Computed values

Pt7Ag in Fm-3m, neutral antisite silver on the platinum sublattice (next to 12 Pt), 32-atom supercell, Pt-rich conditions | PET-OMAD-S (machine-learned potential) | formation energy: 0.44 eV
Cu3NiTe4 in P-43m | PBEsol+DMFT | theoretical band gap: 0.00 eV
TiNb2Ru4Al in R-3m, mercury incorporated on the aluminum sublattice, on 1 of 4 sublattice sites | HSE | density of states within about 0.4 eV of the Fermi level: 0.336 states/eV per atom
TaVO5 in Pnma, bismuth incorporated on the vanadium sublattice, on 1 of 4 sublattice sites | r²SCAN | lattice constant a: 11.91 Å | lattice constant b: 5.519 Å | lattice constant c: 6.972 Å | mean distance from the doped site to its 4 nearest neighbours: 1.972 Å | change in volume per atom: -0.498 %